Computed values

* hafnium (P63/mmc), under uniaxial tension along [2-1-10], all other stress components relaxed: r²SCAN (remark: not checked against measurements) engineering tensile strain at peak stress 6.9 %
* wurtzite beryllia (P63mc), B–F defect pair (B_Be–F_O), minimum-energy configuration at every charge state: DD-r2SCAN (remark: not checked against measurements) relaxation volume in charge state +1 with the Fermi level at the valence band maximum 2.8 Å³, charge-state +1 relaxation volume, Fermi level pinned to the conduction band edge 11.0 Å³, sensitivity of the defect formation energy to biaxial tensile strain in the (001) plane, charge state +1, electron chemical potential at the VBM -52 meV/%, lowest slope of formation energy vs. tensile strain among defect orientations, uniaxial stress along [100], charge +1, Fermi level at the valence band maximum -54 meV/%, upper limit over orientations of the formation energy vs. tensile strain slope, uniaxial stress along [100], charge +1, Fermi energy at the valence band edge 49 meV/%
* SnO2(110) (rutile), hydroxylated, with 4.7 terminal OH/nm² and 4.7 bridging OH/nm², Cl atom (in Cl3Ti; bonded to Ti; one of 2 alike) of the adsorbed product of the step O-H* + TiCl4 → O-TiCl3* + HCl, adsorbate coverage of 0.78 per nm²: HSE06 ΔSCF on r2SCAN+rVV10 geometries (remark: its lab check passed, but had no case like this; the product may have lower forms) Cl 2p3/2 core ionization energy (relative to the vacuum level of the surface with no adsorbate, calibrated using one experimental peak) 203.28 eV
* AlH(CH3)2* → AlH(CH3)* + CH3* on Al-terminated Ni2Al3(10-11): harmonic transition-state theory on rev-vdW-DF2 (remark: this method missed its lab check on barriers) 200 °C forward rate constant, log10(k/s⁻¹) 10.0, 300 °C forward rate constant, log10(k/s⁻¹) 10.4, 400 °C forward rate constant, log10(k/s⁻¹) 10.6, 300 °C reverse rate constant per site at unit coverages, log10(k/s⁻¹) 5.9, base-10 logarithm of the reactive sticking coefficient at 300 °C 0.0
* rutile (titania), vanadium-on-Ti substitution, M_tot = 1 μ_B at q = 0, M_tot = 2 μ_B at q = -1: DD-r2SCAN (remark: depends on the cell's size; such barriers missed their lab check, and real ones can be far lower) Marcus activation energy for electron capture by the defect in charge state 0 0.01 eV
* Cu(C2H3O2)2(H2O)3(aq) + C2H3O2⁻ = Cu(C2H3O2)3(H2O)2⁻ + H2O, ligand, in any protonation state: acetate: PBE0-D3(BJ)/SMD//B3LYP-D4 with 12 explicit outer waters (remark: the same calculation in ωB97M-V/SMD missed its lab check; the method's mean absolute error on like measurements is 3.3 log units) lg K for complex formation at 25 °C 2.3
* one Se atom on free-standing graphene with a six-atom hole (one ring) whose 6 rim atoms each carry one H: r2SCAN+rVV10 (remark: the atom probably desorbs more easily than it passes) zero-point-energy correction to the through-sheet barrier measured from the adsorption minimum 0.00 eV
* W(C2H5)Cl5* + H* → WCl5* + C2H6* step on the (110) surface of W: RPBE//rev-vdW-DF2 (remark: only an estimate, as no saddle converged) Ea relative to separately adsorbed reactants 0.54 eV
* Ni(CH2CHCH2)Cp adsorbed on Si-terminated NiSi2(111) precovered with 15.6 Ni per nm², 1.15 nm² cell: r2SCAN+rVV10//rev-vdW-DF2 (remark: the same calculation in rev-vdW-DF2 missed its lab check on clean surfaces) formation energy with respect to gas-phase allyl(cyclopentadienyl)nickel -2.82 eV
* inward diffusion of F at the Cu(111) surface, the most weakly bound atom of an adsorbed layer of 5.9 F atoms/nm² (3 per cell), with the others left on the surface, from its most stable site on the surface to that up to 2.15 Å deep: rev-vdW-DF2 + harmonic transition-state theory (remark: not checked against measurements; a lower route may have been missed; rough, as the saddle is mainly a motion of other atoms; the saddle leads to a state with another adatom moved) log₁₀(k/s⁻¹) at 200 °C -12.1, log₁₀(k/s⁻¹) at 300 °C -7.8, log₁₀(k/s⁻¹) at 400 °C -4.8
* amorphous In-Ga-Zn oxide (In:Ga:Zn = 1:2:1), Ga atom (bonded to 4 O; to 5 O without the defect; 2.54 Å from the defect) at an O vacancy with one H 2.3 Å away (charge -1; as H on metal; the missing O was bonded to 1 In, 2 Ga and 1 Zn; the metals nearest to the vacant site are Ga at 1.6 Å, In at 1.7 Å, Ga at 2.5 Å, Zn at 2.6 Å and In at 3.7 Å): r²SCAN (remark: not checked against measurements; a learned potential made the glass; metals trap two of the electrons, and in HSE06 such forms are almost never as stable as charge +1; without the cell's charged background, about 0.2 eV higher per unit of positive charge; with the core hole its sign may differ) Ga 1s binding energy shift in the initial-state approximation, relative to the Ga mean in the pristine film 0.01 eV, initial-state Ga 1s core-level binding energy shift relative to the same atom in the defect-free structure -0.10 eV
* cobalt disilicide (Fm-3m), Zn diffusion via vacancies, substitutional on the Si site, paired with V_Si: RPBE on r2SCAN geometries (remark: the same calculation in r2SCAN missed its lab check; a structure wasn't relaxed in its final electronic state; an upper bound) extrinsic diffusion activation energy (fixed vacancy concentration) 1.18 eV
* the reaction SiHCl3* → SiHCl2* + Cl* on Si-terminated PtSi(011) (axes b < a < c) precovered with 3.8 CH2CHCH2 per nm², 1.58 nm² cell: harmonic transition-state theory on r2SCAN+rVV10//rev-vdW-DF2 (remark: the same calculation in rev-vdW-DF2 missed its lab check on clean surfaces' barriers; the barrier may be too high, as the path starts above the reactants' lowest state; the layer rearranges into a higher form than its reference, and a lower one may exist; DFT didn't follow the whole path) 200 °C forward rate constant, log10(k/s⁻¹) -6.9, 300 °C forward rate constant, log10(k/s⁻¹) -3.7, 400 °C forward rate constant, log10(k/s⁻¹) -1.4, 300 °C reverse rate constant per site at unit coverages, log10(k/s⁻¹) -10.4, log10 of the reactive sticking coefficient at 300 °C, neglecting site blocking by the layer -16.0
* a-InZnO (In:Zn = 1:5), Zn atom (neighbours O at 1.90, 1.93 and 2.01 Å; H at 1.82 Å; nearest metal Zn at 2.85 Å; 1.82 Å from the defect) at an O vacancy holding one H (charge +1; as H on metal; the missing O was bonded to 2 In and 2 Zn; nearest metals Zn at 2.0 Å, In at 2.2 Å, Zn at 2.3 Å, In at 2.4 Å and In at 2.8 Å): r2SCAN ΔSCF (remark: not checked against measurements; a learned potential made the glass; without the cell's charged background, about 0.2 eV higher per unit of positive charge) EB(Zn 2p) − ⟨EB(Zn 2p, defect-free film)⟩ -0.05 eV
* bare α-quartz SiO2(0001), closed by siloxane bridges, band of the symmetric Si-C stretch of CH3 bonded to Si (mixed with the motion of the slab's own bonds; one mode per cell) at the reacting site after the step SiMe3(NMe2) → SiMe3* + NMe2*, in-plane cell area of 1.4 nm²: r2SCAN+rVV10 (remark: the product may have lower forms) average bond length for the stretching mode 1.859 angstrom, Cartesian harmonic force constant k coupling the two atoms along their bond 15.3 eV/Å²
* unsupported (110) nanosheet comprising 6 cationic layers of t-ZrO2 (P42/nmc), Miller indices based on a 3.6 × 3.6 × 5.2 Å unit cell, each surface carrying 2 extra O in peroxide form per 26 Å² cell: one-shot HSE06 on r2SCAN+rVV10 orbitals and geometries (remark: not checked against measurements; the bare film is only metastable; it may have no barrier to the lower form; only metastable) adsorption energy per O atom as peroxide, relative to the bare film and O2 (negative if favorable) 0.178 eV, IP − IP_bare (each from the bulk valence band edge and averaged over both faces) 0.34 eV